Calculated properties

Calculations on H at the [0001]-tilt Σ7 (213̄0) symmetric grain boundary in hcp Ru (interstitial segregant, 1.64 atoms/nm² of boundary) with LAK + Landauer transport (remark: the same calculation in r2SCAN missed its lab check on pure metals' clean boundaries; may not be converged) yield an increase in resistance-area product over the clean boundary of -0.001 fΩ m², a RA product of 0.578 fΩ m², a mean electron reflection probability of 45.9 % and a G/A (Landauer) of 0.7944 ×10¹⁵ S/m². With rev-vdW-DF2, we obtain for the elementary step CH₂NCH₂* → CH₂NCH* + H* on β-Mo₂N(001) (Mo/N termination) (remark: this method missed its lab check; the program warned about an electronic state) a barrier height from the adsorbed reactant to the transition state of 0.45 eV. Calculations on an O atom (neighbours Ga at 1.89 Å (which has 5 O), In at 2.17 Å (6 O), In at 2.24 Å (6 O), In at 2.36 Å (6 O)) in InGaZnO₄ (amorphous, quench rate = 3 K/ps) (no defects, quench #4, broadening = 1 eV, energy calibrated to expt. ZnO peak) with r2SCAN with half a core hole (remark: such values missed their lab check; a learned potential made the glass) yield a leading-edge position of the O K-edge XAS at σ_abs = 0.25 Mb of 531.90 eV, a centroid energy of the O K-edge absorption spectrum between 528 and 548 eV of 538.55 eV, a 1st peak energy in O K-XANES (of 2 peaks) of 533.5 eV and an O K-edge NEXAFS peak energy (2nd peak out of 2) of 538.8 eV. With HSE06 hybrid DFT, we obtain for interstitial O in α-Al2O3 [R-3c] (charge +1, spin 1/2, about C1 symmetry, nucleus: Al with 6 O at 1.75 to 1.94 Å, 1.76 Å from the atom with the most spin) (remark: the isotropic part lacks core polarization) a smallest-magnitude principal component of A(²⁷Al) of -19.7 MHz, a principal ²⁷Al hyperfine coupling of second-largest magnitude of -23.8 MHz and a principal ²⁷Al hyperfine coupling of largest magnitude of -24.0 MHz. With harmonic transition-state theory on rev-vdW-DF2, we obtain for RhF6* + SiI3* → RhF5* + SiFI3* on Si-terminated RhSi(011) (MnP-type, b < a < c) (remark: this method missed its lab check on barriers; only an estimate, as no saddle converged; a reactant or product has no intact minimum; further bonds break past the saddle) a base-10 logarithm of the per-site reverse rate constant in s⁻¹ at 300 °C and unit coverages of -2.2. Calculations on 3C-SiC (F-43m) with Te on 3.12% of the Si sites (1.5×10²¹ cm⁻³) (periodic array of neutral dopants, at the undoped r2SCAN lattice, site symmetry -43m, no spin-orbit coupling) with HSE06 on r2SCAN geometries (remark: not checked against measurements; another form is close in energy, and other methods may prefer it) yield an EF − E_CBM of 0.951 eV. Calculations on an O atom (in C4O4W; bonded to C; one of 4 alike) of the adsorbed product of the step W(CO)5* → W(CO)4* + CO* (earlier: W(CO)6 dissociates at its bond to CO) on bare Ir(111) (coverage 0.98 per nm²) with r2SCAN on r2SCAN+rVV10 geometries (remark: the product may have lower forms) yield a ground-state QTAIM charge of O of -1.14 e, a Bader charge on core-ionised O, counting the hole's positive charge of -0.73 e, a Bader electron gain ΔN of the adsorbate in response to core ionization (overestimates the transferred charge) of 0.84 and a CLS_max − CLS_min for O 1s over like atoms (initial state) of 0.29 eV. With ωB97M-V/SMD//B3LYP-D4, we obtain for the aqueous cleavage of the Sn-O bond of Sn(OH)3-OGa(OH)2(H2O) (a cluster model of an oxide of In, Ga, Zn or Sn, such as IGZO or ITO) by HF2⁻ (3 further explicit waters, etchant at 1 mol/L, an alternative to the lowest path found, a path on which the metal first binds the new group) (remark: this method missed its lab check; the metal has fewer neighbors than in many solids, so may react far more easily than its film; the metal may hold too few waters; ωB97M-V's barriers on metals are below measured ones; forms with a further bridge, which can be much lower, were left out) a Gibbs free energy barrier at 25 °C (largest rise from the reactants or any preceding minimum) of 55.4 kJ/mol. Calculations on Ru(CH2C(CH)CH2)(CO)3 adsorbed on Ru/Si-terminated CsCl-type RuSi(110) with r2SCAN+rVV10//rev-vdW-DF2 (remark: the same calculation in rev-vdW-DF2 missed its lab check) yield a ΔE_form (ref. Ru(s), CH₄(g), H₂O(g), H₂(g)) of 9.77 eV. With r2SCAN ΔSCF on r2SCAN+rVV10 geometries, we obtain for an O atom (bonded to 3 W of the surface) of adsorbed atomic O on bare (110)-oriented tungsten surface (0.88 nm⁻² coverage) (remark: not checked against measurements) a XPS chemical shift of O 1s vs. O bonded to 2 H in H₂O(g) (adsorbate-free surface work function added) of -4.44 eV, an O 1s BE shift due to initial-state effects, relative to O with bonds to 2 H in H₂O vapor, with the adsorbate-free surface's WF added of 1.52 eV and an O 1s binding-energy shift due to final-state effects, relative to oxygen bonded to 2 hydrogen atoms in gaseous H₂O, after adding the work function of the surface without adsorbates of -5.96 eV. Calculations on the reaction Cl(g) + H* → HCl(g) (abstraction by a radical) at a surface Si atom at a step's edge on H-covered Si(001)-2×1 with unrebonded SB steps (4.73 nm² cell) with HSE06-D3(BJ)//r2SCAN+rVV10 with a ωB97M-V cluster correction (remark: r2SCAN+rVV10 missed its lab check on barriers; a barrierless path may exist; an electron probably moves on adsorption; other bonds change too; the surface has already gained unpaired spins) yield an activation energy from the adsorbed state of 1.27 eV. Calculations on Co on Cu(111) in pseudomorphic registry with r2SCAN+rVV10 (remark: this method missed its lab check on wetting) yield an Eb per atom at 1 ML vs. free atoms (positive = bound) of 4.44 eV and an energy per film atom to move the first monolayer from on top of the substrate to just below its top layer of -0.17 eV.